Calculated properties

* amorphous InGaZnO$_4$ generated with a cooling rate of 270 K/ps, O atom (bonded to 2 Ga and 1 Zn; 2.95 Å from the defect) at an O vacancy holding two H (charge 0; as two H on metals; the missing O was bonded to 2 Ga and 1 Zn; nearest metals Zn at 1.8 Å, Ga at 2.0 Å, Ga at 2.2 Å, In at 3.6 Å and Zn at 3.7 Å): LAK on r2SCAN geometries (remark: such values missed their lab check; a learned potential made the glass; includes a lasting rearrangement of the glass) nuclear quadrupole coupling constant C_Q of ¹⁷O -4.81 MHz